Calculations on a neutral Ni monovacancy (site 7 of 7) in intermetallic Cr₂Ni₁₃ [P1̄, #2] (simulation box of 30 atoms) with r²SCAN+rVV10 yield an electronic DOS in a window of about ±0.4 eV centered on the Fermi energy of 1.216 states/eV per atom, a spin polarization ratio near the Fermi energy of -18.24 %, a net magnetic moment of the simulation cell (spin only) of 23.34 Bohr magnetons and a largest local magnetic moment (spin contribution) of 2.486 Bohr magnetons.
With DFT-HSE06, we obtain for ScTiO [P4/nmm] an electronic DOS in a window of about ±0.4 eV centered on the Fermi energy of 0.560 states/eV per atom.
With DFT (LDA), we obtain for Ga on the Cd site (next to 1 Se and 5 Te) in ordered CdSe₀.₅Te₀.₅ [P4/nmm, #129] (Ga doping level: 25%) an electronic DOS in a window of about ±0.4 eV centered on the Fermi energy of 0.213 states/eV per atom.
With OFR2, we obtain for intermetallic ZrCu₅Al₇ [C2, #5] an electronic DOS in a window of about ±0.4 eV centered on the Fermi energy of 0.260 states/eV per atom.